ωB97M-V//ωB97X-D3(BJ) run on gas-phase dissociative ionization e⁻ + BMe2(OSiMe3) → BMe2⁺ + OSiMe3 + 2 e⁻ (remark: not checked against measurements) finished: thermochemical threshold E_th(0 K) = 12.33 eV
r2SCAN-D4//ωB97X-D3(BJ) run on dipolar dissociation (DD) channel e⁻ + CF3OCHF2 → F⁻ + [CHF2OCF2]⁺ + e⁻ (gas phase), parent molecule: difluoromethyl trifluoromethyl ether (remark: not checked against measurements) finished: thermochemical threshold E_th(0 K) = 9.82 eV
ωB97M-V//ωB97X-D3(BJ) run on gas-phase dissociative ionization e⁻ + GaH2(OEt) → GaH2 + OEt⁺ (rearranged) + 2 e⁻ (remark: not checked against measurements) finished: thermochemical threshold E_th(0 K) = 10.21 eV
B2GP-PLYP-D3(BJ)//ωB97X-D3(BJ) run on gas-phase dissociative ionization e⁻ + ZrCl3(NEtMe) → ZrCl2(NEtMe) + Cl⁺ + 2 e⁻ (remark: not checked against measurements) finished: thermochemical threshold E_th(0 K) = 17.98 eV